Computed values

At the PBEsol + Landauer transport level, interstitial O at the asymmetric 40.5° grain boundary (5 -14 3)/(-5 -13 6) (Σ23) in bcc Mo (site ranked 82 of 86 from the most stable by a learned potential, 0.66 solute atoms per nm²) (remark: the same calculation in r2SCAN missed its lab check on pure metals' clean boundaries) shows a specific resistance added to the clean boundary's of 0.072 fΩ m², a specific resistance of 0.964 fΩ m², a mean electron reflection probability (incident from the (5 -14 3) grain) of 55.0 %, a mean electron reflection probability (incident from the (-5 -13 6) grain) of 54.5 % and a Landauer conductance per area of 0.5682 ×10¹⁵ S/m².